| formula | symmetry | case | method | remark | result |
|---|---|---|---|---|---|
| Mg₃Te₂Se | Cc, no. 9 | vacancy on the Se sublattice | r2SCAN+rVV10 with HSE06 band edges | further charges may be stable | number of unpaired spins in charge state +2 0.00; number of unpaired spins in charge state 0 0.00; number of unpaired spins in charge state -1 1 |
| magnesium orthovanadate | R3̄m, no. 166 | vanadium antisite on the Mg site | r2SCAN with HSE06 band edges | - | number of unpaired spins in charge state +3 0.00; number of unpaired spins in charge state +2 1; number of unpaired spins in charge state +1 2; number of unpaired spins in charge state 0 3 |
| TaOI₂ | C2/m, no. 12 | N-on-O substitution | r2SCAN+rVV10 with HSE06 band edges | - | number of unpaired spins in charge state 0 1; number of unpaired spins in charge state -1 0.00 |
| chalcopyrite silver indium telluride | - | Ag antisite on the In site | r2SCAN+rVV10 with HSE06 band edges | - | number of unpaired spins in charge state 0 0.00; number of unpaired spins in charge state -1 1; number of unpaired spins in charge state -2 0.00 |